Formula; Symmetry; System; Theory; Atomic spin population (Voronoi partitioning) [electrons]
monoclinic hafnium dioxide; P21/c, #14; defect pair of Sr replacing Hf and W replacing Hf, charge -1, spin 1/2, about C1 symmetry, nucleus: Hf with 7 O at 2.06 to 2.26 Å, 3.45 Å from the atom with the most spin; PBEsol on HSE06 geometries; 0.007